## tetragonal C8H9F8N4NiSb (P4/nmm, tetragonal)
r2SCAN+rVV10 results
phonon free energy at 50 K: 165 meV per atom
phonon free energy at 100 K: 163 meV per atom
phonon free energy at 200 K: 155 meV per atom
phonon free energy at 298 K: 143 meV per atom
phonon free energy at 600 K: 81 meV per atom
phonon free energy at 1000 K: -43 meV per atom

## B20 OsSi
DFT (r2SCAN) results
phonon free energy at 50 K: 48 meV per atom
phonon free energy at 100 K: 46 meV per atom
phonon free energy at 200 K: 33 meV per atom
phonon free energy at 298 K: 12 meV per atom
phonon free energy at 600 K: -94 meV per atom
phonon free energy at 1000 K: -292 meV per atom

## tetragonal CaN2 (I4/mmm, tetragonal)
DFT (r2SCAN) results
phonon free energy at 50 K: 69 meV per atom
phonon free energy at 100 K: 67 meV per atom
phonon free energy at 200 K: 57 meV per atom
phonon free energy at 298 K: 39 meV per atom
phonon free energy at 600 K: -55 meV per atom
phonon free energy at 1000 K: -234 meV per atom

## orthorhombic CaH2F4 (Fddd, orthorhombic)
DFT (r2SCAN) results
phonon free energy at 50 K: 103 meV per atom
phonon free energy at 100 K: 101 meV per atom
phonon free energy at 200 K: 91 meV per atom
phonon free energy at 298 K: 75 meV per atom
phonon free energy at 600 K: -6 meV per atom
phonon free energy at 1000 K: -162 meV per atom